DFT results

rev-vdW-DF2 run on reaction Al(iPr-amd)* → Al* + iPr-amd* on Co(0001), iPr-amd: N,N'-diisopropylacetamidinate (remark: this method missed its lab check; DFT didn't follow the whole path) finished: intrinsic activation energy of the surface step, from the adsorbed reactant = 1.47 eV
r²SCAN+rVV10//rev-vdW-DF2 run on reaction Rh(acac)(CO)2* → Rh(acac)(CO)* + CO* on Rh(111) precovered with 10.2 H per nm², 1.57 nm² cell, acac: acetylacetonate (remark: the same calculation in rev-vdW-DF2 missed its lab check on clean surfaces' barriers; the slab's lower magnetic state isn't used) finished: intrinsic activation energy of the surface step, from the adsorbed reactant = 0.28 eV, ETS − E(gas-phase reactant) = -3.24 eV, ETS(covered) − ETS(clean), both relative to the gas phase = 0.47 eV
rev-vdW-DF2 run on formation of RuO* and hfac* from RuO(hfac)* on the Ru(0001) substrate, hfac: hexafluoroacetylacetonate (remark: this method missed its lab check) finished: intrinsic activation energy of the surface step, from the adsorbed reactant = 0.71 eV
rev-vdW-DF2 run on the reaction Al(CH3CH(CH2)CH3)Cl2* → AlCl2* + CH3CH(CH2)CH3* on Al/Ir-terminated IrAl(110) (remark: this method missed its lab check; an earlier saddle may be higher) finished: intrinsic activation energy of the surface step, from the adsorbed reactant = 0.09 eV, ETS − E(gas-phase reactant) = -2.08 eV